Within harmonic transition-state theory on r2SCAN+rVV10//rev-vdW-DF2, the reaction Co(tmeda)Cl2* → Co(tmeda)Cl* + Cl* on Si-terminated CoSi2(111) precovered with 8.1 Cl per nm² (1.49 nm² cell, tmeda: tetramethylethylenediamine) (remark: the same calculation in rev-vdW-DF2 missed its lab check on clean surfaces' barriers; the surface itself rearranges; the barrier may be far too high, as the path may not begin at the reactant's lowest pose; only an estimate, as no saddle converged; may be too fast, as any rise to the separated fragments isn't counted) is found to have a 200 °C forward rate constant, log10(k/s⁻¹) of -10.1, a 300 °C forward rate constant, log10(k/s⁻¹) of -6.2 and a 400 °C forward rate constant, log10(k/s⁻¹) of -3.4.

A C substitutional on O paired with a C substitutional on O in HZO (Pc) (polar orthorhombic phase, Hf and Zr in alternate (001) planes, charge +1, spin 1/2, on the O site with 2 Hf and 2 Zr at a mean 2.19 Å and the O site with 2 Hf and 2 Zr at a mean 2.19 Å, about C1 symmetry, nucleus: O with 2 Hf at 2.11 to 2.24 Å and 2 Zr at 2.12 to 2.37 Å, 3.5 Å from the atom with the most spin) was studied in HSE (remark: this charge is never the stable one), where its isotropic hyperfine parameter a for ¹⁷O equals -12.2 MHz, its anisotropic ¹⁷O hyperfine coupling constant b (A∥ = a + 2b) equals -3.42 MHz, its ¹⁷O CQ equals -1.21 MHz, its asymmetry parameter of the electric-field-gradient (EFG) tensor equals 0.25, its spin density integrated over the atom's Voronoi cell equals 0.027 electrons and its local s-channel spin population (PAW-sphere projection) equals 0.001 electrons.

Within GGA-PBEsol, the band of the O-H stretch of OH bonded to Ga and W (one mode per cell) at the reacting site after the step O-WF5* + H2O → O-WF4(OH)* + HF (earlier: WF6 binds at O-H and loses F as HF) on amorphous InGaZnO4 with 6.9 OH/nm² (A_cell = 1.2 nm²) (remark: one small patch, and a learned potential made the glass; the product may have lower forms) is found to have a mean length of the bonds involved in the stretch of 0.974 angstrom.

Within binary-encounter-Bethe (BEB) theory on Hartree-Fock orbitals with an ωB97M-V threshold, gaseous Ni(OH) (name: hydroxonickel) (remark: not checked against measurements; Hartree-Fock's electronic state differs from DFT's, so it's rougher) is found to have an ionization rate constant Kiz for Maxwellian electrons at Te = 2 eV of 2.9e-16 m³/s, an ionization rate constant Kiz for Maxwellian electrons at Te = 3 eV of 1.8e-15 m³/s and an ionization rate constant Kiz for Maxwellian electrons at Te = 10 eV of 4e-14 m³/s.

Within HSE06-D3(BJ)//r2SCAN+rVV10 with a CCSD(T) cluster correction, the etch step (*O)3Si(OSi(CH3)3) + HF(g) + NH3(g) → (*O)2SiF(OSi(CH3)3) + *OH + NH3(g) (HF breaking the Si-O back bond, with NH3 as the proton's relay) on amorphous SiO2 surface with OSiMe3 and OH coverages of 2.1 and 2.1 nm⁻², respectively (Si site with initial Si-O bond lengths of 1.59, 1.61, 1.65 and 1.65 Å, cleavage of the 1.61 Å bond, 1.45 nm² surface cell) (remark: not checked against measurements; one patch of a glass that a learned potential made; one site of one small amorphous model) is found to have an energy of co-adsorption of both molecules prior to reaction (exothermic negative) of -1.24 eV, a relative energy of the separated products (separated reactants = 0) of -0.07 eV and a reaction energy ΔEr (free reactants to adsorbed products, desorption excluded) of -0.65 eV.

Within HSE06 on r2SCAN geometries, an O atom (bonded to 4 In; 3.13 Å from the defect) at an O vacancy with one H 2.2 Å away (charge -1; as H on metal; the missing O was bonded to 2 In and 1 Zn; the metals nearest to the vacant site are Zn at 1.7 Å, In at 1.7 Å, In at 1.9 Å, Zn at 3.1 Å and Zn at 3.5 Å) in amorphous In-Zn oxide (In:Zn = 1:1) (remark: such values missed their lab check; a learned potential made the glass; it may ionize in a larger cell; metals trap two of the electrons, and in HSE06 such forms are almost never as stable as charge +1) is found to have a C_Q (e²qQ/h) of ¹⁷O of -0.68 MHz.

A Ti substitutional on Al paired with interstitial H in wurtzite aluminum nitride (P63mc) (charge -2, spin 1, about Cs symmetry, nucleus: Al with 4 N at 1.83 to 1.91 Å, 3.23 Å from the atom with the most spin, mean of 2 alike) was studied in DD-PBE0 on HSE06 geometries, where its quadrupole coupling constant CQ(²⁷Al) equals -5.28 MHz and its spin density integrated over the atom's Voronoi cell equals 0.005 electrons.

An Al atom (bonded to O and 2 C, and to F of the surface) of intact adsorbed AlMe2(OiPr) on (2×1)-reconstructed Si(100) surface with each dimer atom capped by one F (adsorbed at a surface density of 0.85 × 10¹⁴ per cm²) was studied in PBEsol ΔSCF on r2SCAN+rVV10 geometries (remark: not checked against measurements; at best metastable, as a reacted form is lower), where its Al 2p3/2 CLS (ref. Al bonded to O and 2 C in gas-phase DMAI) equals 0.75 eV.